According to ωB97M-V/SMD//B3LYP-D4 with no outer waters, [VOF(OH)(H2O)3] in water (distorted octahedral, S = 1/2) has a spin population on V of 1.09.